Calculated properties

compound  space group  system  theory  remark  result
gaseous AlCl(OH)2  -  name: chlorodihydroxoaluminium  ωB97M-V without VV10//ωB97X-D3(BJ)  -  dipole moment μ 1.70 D
interstitial Sn atom in fluorinated silicate glass (SiOF) containing 7% F  -  q = +2, midgap Fermi level, mean over the most stable site in each supercell  PBEsol on r2SCAN geometries  not checked against measurements; the glass is a bond-switching model  solution energy referenced to bulk Sn 3.02 eV; solution energy relative to a free Sn atom -0.55 eV
gas-phase dissociative attachment (e + WCl₃(OH) → OH⁻ + WCl₃)  -  -  ωB97M-V//ωB97X-D3(BJ)  not checked against measurements  0 K thermochemical threshold energy 2.46 eV
(110) face of bare molybdenum  -  ordered monolayer of the alkyne C20H38 (R-C≡CH → RCC* + ½ H2, R = octadecyl), areal density 4.09 nm⁻², 2-molecule supercell  optB88-vdW on rev-vdW-DF2 geometries  this kind of calculation missed its lab check; such changes were mostly too negative; noisy by about 0.05 eV  work-function modification Δϕ due to the coating -0.86 eV
Co monomer on bare TiC(100)  -  -  RPBE  the same calculation in r2SCAN+rVV10 missed its lab check on metal adatoms  E_ad, free-atom reference (negative for exothermic adsorption) -2.578 eV
gaseous GaCl2(OiPr)  -  -  PBE0-D3(BJ)  -  molecular dipole moment 1.94 D; ε_HOMO -8.43 eV; calculated HOMO–LUMO gap 6.84 eV; zero-point vibrational energy 264.7 kJ/mol; standard molar entropy S°_m(298 K) 423 J/(mol K); harmonic vibrational frequency of the most intense IR band 1011 cm-1
amorphous 3:1:1 indium-gallium-zinc oxide  -  In atom (bonded to 5 O at 2.07 to 2.20 Å), quenched structure 1, no defects  r2SCAN with semicore states  such values missed their lab check, which had only other elements; a learned potential made the glass  ¹¹⁵In nuclear quadrupole coupling constant (C_Q) 219 MHz
Be-doped m-ZrO₂ (P21/c), 9.38 cat% Be, with 4.69% compensating O vacancies  -  zero stress, one Zr₂₉Be₃O₆₁ special quasirandom structure (SQS)  r²SCAN  not checked against measurements  short lattice constant of the pseudocubic cell 5.157 angstrom; intermediate axis length of the pseudocubic unit cell 5.192 angstrom; max(a_pc, b_pc, c_pc) 5.335 angstrom
diamond-cubic Ge  Fd-3m  interstitial Mg, charge +2, no free-carrier scattering, 1e20 defects/cm³  PBEsol (partly with r2SCAN force constants) + T-matrix and Boltzmann transport  the same calculation in r2SCAN missed its lab check on dopants that give free carriers; the host's gap nearly or wholly closes in this functional  κ_lat at 300 K with boundary scattering (L = 20 nm) 5.85 W m-1 K-1; κ_lat at 300 K with boundary scattering (L = 100 nm) 11.9 W m-1 K-1; κ_lat at 300 K with boundary scattering (L = 1000 nm) 22.8 W m-1 K-1
the aqueous reaction Si(OH)(NH2)(SiH3)2 + H2O2 → Si(OH)(NH2)(SiH3)(OSiH3) + H2O  -  undissociated molecules at 1 mol/L in pure water, no explicit solvent  DLPNO-CCSD(T)/CBS//B3LYP-D4 plus ωB97M-V/SMD solvation  checked against only a few measurements  Δ_rG(25 °C) -549.2 kJ/mol
reaction Ir(Cp)* → Ir(cyclo[CCHCHCHCH])* + H* on Ir(211)  -  -  RPBE//rev-vdW-DF2  this method puts whole depositions too far uphill  reaction energy with each species adsorbed separately 0.03 eV
O vacancy close to the o-Hf₀.₅Zr₀.₅O₂(100)/a-SiO₂ heterointerface  -  5.0 Å into the amorphous SiO2 from interface 1, total charge 0, reaction: Si-Si + H2O → Si-OH + H-Si  r2SCAN+rVV10 + transition-state theory with a kT/h prefactor  one path at one site in one model; may include a change elsewhere in the stack; the start differs between HSE06 and r2SCAN; not checked against measurements  log10 of the ZPE-corrected forward rate constant in s⁻¹ at 125 °C -1.7; log10 of the ZPE-corrected forward rate constant in s⁻¹ at 400 °C 4.5
interstitial Sb in amorphous Si₃N₄  -  q = 0, cell-to-cell mean  r²SCAN  a learned potential made the glass; a saddle is unconfirmed  q_Bader(Sb) at the migration saddle 0.59 e; net spin moment at the migration saddle point 1 μ_B; NN distance of Sb (migration transition state, TS) 2.10 angstrom; E_strain(TS) of the amorphous host, migration 7.01 eV
3C-silicon carbide  -  point defect As_Si, +1 charge state, 1 × 10²⁰ defects per cm³, excluding phonon scattering by free carriers  HSE06 (partly with r2SCAN force constants) + T-matrix and Boltzmann transport  the same calculation in r2SCAN missed its lab check on dopants that give free carriers; the defect's scattering is probably a little low  average inverse relaxation time for phonon-defect scattering at 2 THz (force-constant change ΔK only) 0.0024 ns⁻¹; average inverse relaxation time for phonon-defect scattering at 3 THz (force-constant change ΔK only) 0.017 ns⁻¹; average inverse relaxation time for phonon-defect scattering at 4 THz (force-constant change ΔK only) 0.069 ns⁻¹; average inverse relaxation time for phonon-defect scattering at 6 THz (force-constant change ΔK only) 0.41 ns⁻¹; average inverse relaxation time for phonon-defect scattering at 8 THz (force-constant change ΔK only) 1.8 ns⁻¹; average inverse relaxation time for phonon-defect scattering at 12 THz (force-constant change ΔK only) 4.2 ns⁻¹
strained Si(001)-2x1:H (−3.0% in-plane, negative for compression)  -  reaction GeH4(g) + H* → GeH3* + H2(g) (exchange with a surface group; the two bonds swap partners) at a surface Si atom, 2.22 nm² simulation cell  HSE06-D3(BJ)//r2SCAN+rVV10  not checked against measurements; a lower path may exist  transition-state energy relative to the adsorbed state 2.60 eV; ΔE‡ measured from the infinitely separated reactants 2.33 eV; reverse activation barrier measured from the adsorbed final state 2.81 eV; E_a,overall incl. desorption (largest energy increase from any state to a later one) 2.60 eV
H-capped Si₀.₅Ge₀.₅(100)-(2×1) (one H per dimer atom) after uptake of 3.3 HCl per nm²  -  in-plane supercell area: 1.23 nm2  RPBE//r2SCAN+rVV10  a rebuilt layer, which a real surface needn't reach; one random arrangement of the alloy; r2SCAN+rVV10 missed its lab check on level shifts  vacuum level offset between the modified and unmodified surfaces (modified minus unmodified), referenced to the bulk-like region of the slab 0.44 eV
amorphous In-Ga-Zn oxide (In:Ga:Zn = 5:1:6)  -  O atom (neighbours Zn at 1.98 Å (which has 5 O), Zn at 1.99 Å (5 O), Zn at 2.00 Å (5 O), In at 2.12 Å (5 O)), defect-free, quenched sample 4  r²SCAN  not checked against measurements; a learned potential made the glass  O 1s BE shift (initial state only) vs. mean O BE of the defect-free film 0.04 eV
H_i defect in amorphous In-Ga-Zn oxide, cation ratio In:Ga:Zn = 1:2:1  -  Fermi level at the conduction band edge, relative to ½H₂  DD-PBE0  a learned potential made the glass; not checked against measurements  sample-to-sample standard deviation of the lowest-energy-site formation energy, charge state +1 0.18 eV; sample-to-sample standard deviation of the defect formation energy at the lowest-energy site (q = -1, only hydride configurations counted at q = -1) 0.32 eV
4H-SiC:As (P63mc, [As] = 1.0×10²¹ cm⁻³, 2.08% of C sites)  -  ordered array of neutral impurities on hexagonal (h) sites, 4 nearest-neighbor Si, pure host's r2SCAN lattice, local symmetry 3m, spin-orbit coupling neglected  LAK on r2SCAN geometries  the same calculation in HSE06 missed its lab check; another form is close in energy, and other methods may prefer it  calculated energy gap change of the dopant-free host with an equal number of excess electrons in a homogeneous neutralizing background -0.025 eV; optical effective mass for the same electron doping modelled by a uniform neutralising background instead of dopants 0.441 m_e; unscreened ħω_p (undoped host, same electron count, jellium background) 1.77 eV
PtAl  P2₁3, #198  suspended (110)-oriented film, 0.34 nm in thickness,, 6 atomic layers, Al termination on both faces, as-cut d_12 = 0.65 Å to the mixed Al/Pt subsurface layer  RPBE on rescaled r2SCAN geometries  not checked against measurements  energy per atom relative to the bulk crystal at 0 K 0.773 eV atom⁻¹; excess energy per unit nominal surface area at 0 K 1.43 J/m2
Cu₂O(100) with 5.6 bridging OH/nm² (model of native copper oxide)  -  reaction [C2H5O]* + Ru(EtCp)2 → EtCp* + [C2H5O]Ru(EtCp) (Ru(EtCp)2 = bis(ethylcyclopentadienyl)ruthenium) at a full inhibitor layer of ethanol (bound by EtOH + OH* → C2H5O* + H2O; 5.6 per nm²), surface cell area 1.43 nm², p = 10 Pa  transition-state theory on rev-vdW-DF2//r2SCAN+rVV10  not checked against measurements; from a constrained structure, not a true saddle; with estimated vibrations  k_B T² d ln k/dT for the reaction from the adsorbed state at 250 °C 5.77 eV; base-10 logarithm of the unimolecular rate constant from the adsorbed state in s⁻¹ at 250 °C -41.6; lg of the reactive collision probability at the surface at 250 °C -56.2
S at the Cu(111)‖3C-SiC(111) coincidence interface, SiC being Si-terminated  -  on the most loosely packed Cu site, 0.72 nm²/solute, 13:9 matched surface cells, rotated 13.9°, SiC strained by -1.4%/-1.4%  r²SCAN  not checked against measurements; an idealized interface, with no sites tried inside the SiC; the solute relaxes over 1 Å off that site  segregation energy ΔE_seg from a bulk Cu substitutional site (negative if bound) -0.73 eV
O-covered Pt(111) at a coverage of 1.2 O atoms/nm², starting from the clean surface  -  reaction H2O(g) → O(surface) + H2(g), in-plane supercell area: 0.80 nm2  RPBE//r2SCAN+rVV10  r2SCAN+rVV10 missed its lab check; r2SCAN+rVV10's magnetism here may be an artefact  mean reaction energy between zero coverage and this coverage 1.55 eV
gaseous TiMeF3  -  name: trifluoro(methyl)titanium  r2SCAN-D4//ωB97X-D3(BJ)  not checked against measurements  vertical ionization potential 10.91 eV; adiabatic IP 10.02 eV; vertical electron affinity 0.31 eV; adiabatic electron affinity (AEA) 0.86 eV; vertical photodetachment energy of the anion 1.52 eV
gaseous MoO2(OH)2  -  name: dihydroxodioxomolybdenum  CCSD(T)//ωB97X-D3(BJ)  not checked against measurements  vertical ionization potential 11.57 eV; adiabatic IP 11.01 eV; vertical electron affinity 0.06 eV; adiabatic electron affinity (AEA) 1.45 eV; vertical photodetachment energy of the anion 2.38 eV
the transition state in the aqueous cleavage of the Zn-O bond of Zn(OH)(H2O)2-OGa(OH)2(H2O) (a cluster model of an oxide of In, Ga, Zn or Sn, such as IGZO or ITO) by water  -  3 further explicit waters, in pure water, hydrolysis; at this point: Zn-O breaks  ωB97M-V/SMD//B3LYP-D4  -  IAO charge on the central Zn atom 1.55 e; IAO partial charge of the leaving oxygen atom -0.94 e
bare copper(111)  -  reaction RuO4 → RuO3* + O* at a full inhibitor layer of butanethiol (bound by BuSH → C4H9S* + ½ H2; 6.1 per nm²), surface cell area 1.48 nm², p = 10 Pa  transition-state theory on r2SCAN+rVV10  not checked against measurements; from a constrained structure, not a true saddle; includes a rearrangement of the surface; the adsorbed precursor is ionized, so this holds only at about one per cell; the inhibitors move aside, over an unknown barrier; the top may be a constrained point on the way into the layer; with estimated vibrations  log10 of the net turnover frequency in s⁻¹ at 150 °C, neglecting competing reactions -2.8; log10 of the net turnover frequency in s⁻¹ at 250 °C, neglecting competing reactions -2.1; log10 of the net turnover frequency in s⁻¹ at 350 °C, neglecting competing reactions -1.5
gaseous TiCl2(NMe2)  -  name: dichloro(dimethylamido)titanium  ωB97X-D3(BJ)  -  ZPVE 2.312 eV
the reaction Ni(iPr-amd)* + H* → Ni* + HiPr-amd* on Al/Ni-terminated NiAl(110)  -  HiPr-amd: N,N'-diisopropylacetamidine, iPr-amd: N,N'-diisopropylacetamidinate  harmonic transition-state theory on RPBE//rev-vdW-DF2  the saddle is only one stage's, and another may be higher; a much lower path may exist; DFT didn't follow the whole path  log10 of the forward rate constant in site⁻¹ s⁻¹ at 200 °C and unit coverages -2.5; log10 of the forward rate constant in site⁻¹ s⁻¹ at 300 °C and unit coverages 0.2; log10 of the forward rate constant in site⁻¹ s⁻¹ at 400 °C and unit coverages 2.2; log10 of the reverse rate constant in s⁻¹ at 300 °C, per site at unit coverages 3.1
amorphous 10:1:1 indium-gallium-zinc oxide  -  O atom (bonded to 4 In; 2.50 Å from the defect) at an O vacancy (charge +2; the missing O was bonded to 4 In; nearest metals In at 2.1 Å, In at 2.3 Å, In at 2.7 Å, In at 2.9 Å and In at 3.2 Å)  HSE06 on r2SCAN geometries  such values missed their lab check; a learned potential made the glass  NQCC C_Q for ¹⁷O -1.61 MHz
missing O atom near the interface of noncrystalline SiO₂ with the β-Ga₂O₃(2̄01) surface  -  a-SiO₂ side, 1.4 Å from interface 1, site with 2 Si nearest neighbors  HSE06  one site in one model; a metastable level; not converged with the cell's size; this method missed its lab check  (+2/+1) trap energy level above the β-Ga₂O₃ valence band (E_T − E_V) 4.03 eV; transition level below conduction band of β-Ga2O3 (+2/+1) 0.16 eV; thermodynamic charge-state transition energy (+2/+1) measured from the valence band top of amorphous SiO₂ 4.86 eV; E_c − E(+2/+1), amorphous SiO₂ 2.62 eV
Rh(C₂H₄) on the (111) surface of rhodium  -  -  rev-vdW-DF2  this method missed its lab check  formation energy referenced to solid Rh and gas-phase CH₄ and H₂ 2.29 eV